| Compound | Space group | System | Theory | Remark | Result |
|---|---|---|---|---|---|
| Hg3CdSSe3 | R3m | - | HSE06 | - | density of states within about 0.2 eV of the Fermi level 0.344 states/eV per atom |
| VPtGe | P21/m | +4.5% biaxial strain in the (100) plane | rMS-RPBEl | - | density of states within about 0.2 eV of the Fermi level 0.599 states/eV per atom |
| ordered Mg0.4Hg0.6S | R-3m | - | HSE06 | - | density of states within about 0.2 eV of the Fermi level 0.089 states/eV per atom |
| CrB4 | Immm | -0.8% axial strain in the [100] direction | PBEsol | - | density of states within about 0.2 eV of the Fermi level 0.092 states/eV per atom; energy relative to the unstrained cell 0.641 meV/atom; uniaxial stress, positive in tension -3.728 GPa |
| LaAuZnGa2 | I-4m2 | - | PBEsol | - | density of states within about 0.2 eV of the Fermi level 0.367 states/eV per atom; shear modulus (Hill average) 42.64 GPa; Young's modulus (Hill average) 111.1 GPa; elastic constant C11 156.8 GPa; elastic constant C12 40.28 GPa; elastic constant C13 77.60 GPa |
| LaCdSi2 | P-3m1 | - | LDA | - | density of states within about 0.2 eV of the Fermi level 0.423 states/eV per atom |
| Sc4GaC2Sb | P-6m2 | at the lattice parameters of Sc4SnC2Sb | HSE06 | - | density of states within about 0.2 eV of the Fermi level 0.197 states/eV per atom |
| Ta2MoIr | Fm-3m | - | PBEsol | - | density of states within about 0.2 eV of the Fermi level 0.720 states/eV per atom; mean Fermi velocity 4.336 10⁵ m/s |
| Ba2SrCa | P4mm | - | r2SCAN | - | density of states within about 0.2 eV of the Fermi level 1.166 states/eV per atom; mean Fermi velocity 2.195 10⁵ m/s; Drude plasma energy (mean over directions) 1.668 eV; Drude plasma energy (in the basal plane) 1.734 eV; resistivity times mean free path, ρλ (mean over directions) 55.14 10⁻¹⁶ Ω m²; resistivity times mean free path, ρλ (in the basal plane) 51.49 10⁻¹⁶ Ω m² |
| Nb2W3Al | R-3m | - | r2SCAN+SOC | - | density of states within about 0.2 eV of the Fermi level 0.516 states/eV per atom |
| Nb3Pd2 | I4/mmm | +3% (001) biaxial strain | HSE06 | - | density of states within about 0.2 eV of the Fermi level 0.745 states/eV per atom; energy relative to the unstrained cell 30.16 meV/atom; mean in-plane stress, positive in tension 9.416 GPa |
| Ag4ZnCuAl2 | Cmmm | - | HSE06 | - | density of states within about 0.2 eV of the Fermi level 0.204 states/eV per atom |
| InCu | P6_3/mmc | - | HSE03 | - | density of states within about 0.2 eV of the Fermi level 0.382 states/eV per atom; mean Fermi velocity 12.07 10⁵ m/s |
| TiMn2Ga | Fm-3m | at the lattice parameters of WMn2Ga | r2SCAN+rVV10 | doubtful | density of states within about 0.2 eV of the Fermi level 0.721 states/eV per atom; mean Fermi velocity 4.092 10⁵ m/s; spin polarisation near the Fermi level -24.80 %; largest spin moment on one atom 3.186 μB |
| Pd5Ag3 | Cmmm | - | HSE06 | - | density of states within about 0.2 eV of the Fermi level 0.478 states/eV per atom |
| ordered MoAs0.5P0.5 | Pmc2_1 | - | HISS | - | density of states within about 0.2 eV of the Fermi level 0.295 states/eV per atom |
| Ti2TaGe | Fm-3m | - | LAK | - | density of states within about 0.2 eV of the Fermi level 0.714 states/eV per atom; mean Fermi velocity 3.529 10⁵ m/s |
| Ni8Sn | I4/mmm | -1.5% biaxial strain in the (001) plane | HSE06 | doubtful: it relaxed to a cell whose proportions differ from the given one's by over 8% | density of states within about 0.2 eV of the Fermi level 0.317 states/eV per atom; spin polarisation near the Fermi level -17.51 %; largest spin moment on one atom 0.826 μB; energy relative to the unstrained cell 5.509 meV/atom; mean in-plane stress, positive in tension -4.995 GPa |
| PdSb2 | Pnnm | -1.2% axial strain in the [010] direction | PBEsol | - | density of states within about 0.2 eV of the Fermi level 0.376 states/eV per atom; energy relative to the unstrained cell 1.386 meV/atom; uniaxial stress, positive in tension -1.679 GPa |
| hexagonal YSi2 | - | - | HISS | - | density of states within about 0.2 eV of the Fermi level 0.567 states/eV per atom; mean Fermi velocity 7.016 10⁵ m/s |
| Hf2CAs | R3m | - | mBEEF | - | density of states within about 0.2 eV of the Fermi level 0.555 states/eV per atom; mean Fermi velocity 4.162 10⁵ m/s |
| HfZrSi2As2 | P4mm | at the lattice parameters of HfZrGe2As2 | LAK | doubtful | density of states within about 0.2 eV of the Fermi level 0.334 states/eV per atom |
| V3Mo2Ru | P4/mmm | - | MS0 | - | density of states within about 0.2 eV of the Fermi level 0.638 states/eV per atom |
| Co3Ag3O4 | R-3m | - | PBEsol | not the ground state | density of states within about 0.2 eV of the Fermi level 1.254 states/eV per atom; spin polarisation near the Fermi level -36.43 %; largest spin moment on one atom 1.619 μB |